NaBaP [#189] by HSE06 → formation energy -0.90 eV per atom
La₂Ni₃Cu₁₄ [#166] by r2SCAN → volume 13.7 Å³ per atom
Pd2SeS2Cl [C2/m] by r2SCAN+rVV10 → formation energy -0.41 eV per atom
CaU₂N₄ [#166] by r2SCAN → net magnetic moment 0.00 μB per atom
Li₃YBi₂ [#164] by r2SCAN → density 6.44 g/cm³, energy above competing phases -14 meV/atom, cohesive energy 3.05 eV/atom, states at Fermi level 0.02 per eV per atom
KSrNbTcO₆ [#129] by r2SCAN → calculated least direct gap 0.43 eV
Ni6AlTe2 [I4mm] by r2SCAN → largest atomic moment 0.24 μB, magnetisation 0.00 T, size of the spin polarisation at Fermi level 0.0 %
CsCu₃O₂ [#164] by r2SCAN → density 4.68 g/cm³, energy above competing phases -15 meV/atom, cohesive energy 3.83 eV/atom
MnGeAs2 [I-42d] by r2SCAN → volume 23.4 Å³ per atom
spinel CoRh₂O₄ by r2SCAN → density 7.11 g/cm³, energy above competing phases 14 meV/atom, cohesive energy 4.86 eV/atom
YNi2Zn2 [I4/mmm] by LDA → formation energy -0.32 eV per atom
CsMoCl₃ [#15] by r2SCAN+U → volume 31.7 Å³ per atom